Calculations on the P_C–V_C center in 4H-SiC (in its lowest form at each charge) with HSE06 (remark: not checked against measurements) yield a lowest principal value of the elastic dipole (positive if it expands the crystal) (charge +1, Fermi level at the valence band top) of 3.9 eV, a middle principal value of the elastic dipole (positive if it expands the crystal) (charge +1, Fermi level at the valence band top) of 4.8 eV and a highest principal value of the elastic dipole (positive if it expands the crystal) (charge +1, Fermi level at the valence band top) of 30.2 eV.

Calculations on W_Hf in ferroelectric orthorhombic HfO2 (in its lowest form at each charge) with r²SCAN (remark: not checked against measurements) yield a lowest principal value of the elastic dipole (positive if it expands the crystal) (charge +2, Fermi level at the valence band top) of -10.3 eV, a middle principal value of the elastic dipole (positive if it expands the crystal) (charge +2, Fermi level at the valence band top) of -7.2 eV and a highest principal value of the elastic dipole (positive if it expands the crystal) (charge +2, Fermi level at the valence band top) of 0.4 eV.